Calculated properties

When Al2InP3 (space group Imm2) is calculated with derived from HSE06 and from an estimate of the branch point (r2SCAN+rVV10), the shifted branch point energy EBP above the conduction band edge is -1.261 eV.
When α-quartz-type GaAsO4 (space group P3121) is calculated with derived from HSE06 and from an estimate of the branch point (r2SCAN), the shifted branch point energy EBP above the conduction band edge is -1.109 eV.